First-principles data

Compound, Symmetry, Method, Enthalpy of formation [eV per atom]
PtTe₁₅O₄₈, "R3̄, no. 148", r2SCANh, -0.84